According to r2SCAN, Dy2Pt2In (No. 127) has a ρ of 12.68 g/cc and a N(E_F) of 0.57 per eV per atom.
According to r2SCAN, Fe8Co3Ga (P4/mmm) has a highest magnetic moment on any atom of 2.97 Bohr magnetons, a saturation magnetization of 2.26 T, an abs((N_↑ − N_↓)/(N_↑ + N_↓)) at E_F of 16 % and a magnetic energy difference ΔE = E_other − E_FM (lowest-energy other order) of 69 meV per magnetic atom.